Computed values

## gas-phase reaction TiEt4 → TiHEt3 + C2H4
ωB97M(2)//PBE0-D3(BJ) results
remark: not checked against measurements
reaction enthalpy at 298 K: 135.0 kJ/mol

## gas-phase reaction Bi(NMe2)3 + H2O → Bi(NMe2)2(OH) + HNMe2
CCSD(T)//PBE0-D3(BJ) results
remark: not checked against measurements
reaction enthalpy at 298 K: -21.0 kJ/mol

## gas-phase reaction AlH2(iPr-amd) → AlH2(CH3CH(CH3)NC(CH3)NCHCH3) + CH3, iPr-amd: N,N'-diisopropylacetamidinate
ωB97M(2)//PBE0-D3(BJ) results
remark: not checked against measurements; a structure keeps a stray imaginary mode
reaction enthalpy at 298 K: 333.4 kJ/mol

## gas-phase reaction Al(MeCp) → Al + MeCp
optB88-vdW//PBE0-D3(BJ) results
remark: not checked against measurements
reaction enthalpy at 298 K: 360.5 kJ/mol

## gas-phase reaction Si2H6 + H2O → SiH2(SiH3)(OH) + H2
r2SCAN-D4//PBE0-D3(BJ) results
reaction enthalpy at 298 K: -65.8 kJ/mol

## gas-phase reaction Y(NEtMe)3 + H2O → Y(NEtMe)2(OH) + HNEtMe
PBE0-D3(BJ) results
remark: not checked against measurements
reaction enthalpy at 298 K: -69.6 kJ/mol
reaction entropy at 298 K and 1 bar: 54 J/(mol K)

## gas-phase ligand exchange between IrF6 and SiH(CH3)3 to form IrHF5 and SiF(CH3)3
CCSD(T)//ωB97X-D3(BJ) results
remark: not checked against measurements; strong spin-orbit coupling is left out
reaction enthalpy at 298 K: -175.5 kJ/mol

## gas-phase reaction Al(CH3O)I2 → AlI2 + CH3O
optB88-vdW//PBE0-D3(BJ) results
remark: not checked against measurements
reaction enthalpy at 298 K: 423.6 kJ/mol

## gas-phase reaction Al(CH3CH(CH2)CH3)2(iPr-amd) → AlH(CH3CH(CH2)CH3)(iPr-amd) + CH3C(CH2)CH3, iPr-amd: N,N'-diisopropylacetamidinate
ωB97M(2)//PBE0-D3(BJ) results
remark: the same calculation in ωB97M-V missed its lab check
reaction enthalpy at 298 K: 107.5 kJ/mol

## the gas-phase reaction CoCl2(tmeda) + H2O → CoCl(OH)(tmeda) + HCl, tmeda: tetramethylethylenediamine
ωB97M(2)//PBE0-D3(BJ) results
remark: not checked against measurements
reaction enthalpy at 298 K: 98.0 kJ/mol

## gas-phase reaction HfCl3(NiPr2) → HfCl3(NHiPr) + propene
r2SCAN-D4//PBE0-D3(BJ) results
remark: not checked against measurements
reaction enthalpy at 298 K: 76.2 kJ/mol

## the gas-phase reaction CH3C(CH2)NC(CH3)NCCH2 → CH3C(CH2)NCCH2 + CH2CNH
ωB97M-V//PBE0-D3(BJ) results
remark: not checked against measurements
reaction enthalpy at 298 K: 120.1 kJ/mol